Simulation summary

CaF2-type iron disilicide, +3% shear, axes [110] and [001] | r2SCAN | DOS near E_F (about ±0.2 eV): 0.835 states/eV per atom | Fermi velocity averaged over the Fermi surface: 4.217 10⁵ m/s | elastic strain energy: 1.694 meV atom⁻¹ | τ_shear: 1.414 GPa
Nb2Au4Cd3 (P-3m1), on the lattice of Zr2Au4Cd3 | PBEsol | DOS near E_F (about ±0.2 eV): 0.625 states/eV per atom | isotropic shear modulus μ (Hill approximation): 27.99 GPa | Young's modulus (Voigt–Reuss–Hill average): 77.25 GPa | C11: 187.2 GPa | C12: 93.76 GPa | C13: 70.73 GPa
CrIr3 (P63/mmc), +0.75% uniaxial strain along [0001] | LDA | DOS near E_F (about ±0.2 eV): 0.826 states/eV per atom | largest local magnetic moment (spin contribution): 0.000 μ_B
MgMnSi (No. 129) | LDA | DOS near E_F (about ±0.2 eV): 0.558 states/eV per atom | degree of spin polarisation around E_F: 1.33 % | largest local magnetic moment (spin contribution): 1.761 μ_B